formula  symmetry  functional  remark  result
dichromium pentoxide (Cr₂O₅)  No. 19  r2SCAN+U shifted to the HSE06 gap  -  refractive index along the a axis at 589 nm 4.10; b-axis refractive index at 589 nm 2.71; refractive index along the c axis at 589 nm 2.77
ZrAc₂CaO₆  No. 14  r2SCAN meta-GGA  -  n(Ac 6d) per atom summed over filled states 1.1; band center ε_6d − E_VBM of occupied Ac states -1.89 eV; n(Ac 5f) per atom summed over filled states 0.4; band center ε_5f − E_VBM of occupied Ac states -1.33 eV; n(Zr 4d) per atom summed over filled states 1.7; band center ε_4d − E_VBM of occupied Zr states -2.38 eV
PCl₇  No. 113  r2SCAN+rVV10  -  effective mass of holes in the a–b plane 22 m_0; effective mass of holes in the c direction 24 m_0
NiHfY  No. 129  r2SCAN meta-GGA  -  distance between the nearest hafnium and nickel atoms 2.57 Å; distance between the nearest yttrium and nickel atoms 2.69 Å
RePr₃O₈  No. 14  r2SCAN meta-GGA  4f levels left out  E_above_hull 0.0 meV/atom; D_calc 7.46 g/cc; formation energy per atom including spin-orbit coupling -3.001 eV per atom
Ra₃P₂S₈  No. 164  r2SCAN+rVV10  -  effective mass of holes in the a–b plane 0.76 m_0; effective mass of holes in the c direction 14 m_0
AgEuSb  No. 194  r2SCAN+rVV10  -  average imaginary part of the interband relative permittivity (800–2500 nm) 7.2
LaCaSr₂Se₄  No. 10  r2SCAN+rVV10  -  elastic modulus c46 16.8 GPa